First-principles data

| Compound | System | Functional | Energy cost of deforming the surface to its adsorbed geometry [eV] | E(adsorbate in adsorbed geometry) − E(relaxed free adsorbate) [eV] | ΔE_int of the deformed adsorbate and slab [eV] | Nonlocal correlation contribution to the adsorption energy (dispersion) [eV] | Change in zero-point energy upon adsorption [eV] | Maximum adsorbate vibrational wavenumber (harmonic approximation) [cm-1] |
|---|---|---|---|---|---|---|---|---|
| Cl2-adsorbed hydroxylated m-HfO2 (001) surface, 7.6 bridging OH groups/nm² | adsorbed without dissociation, 0.95/nm² | r2SCAN+rVV10 | 0.09 | 0.06 | -0.77 | -0.22 | 0.03 | 416 |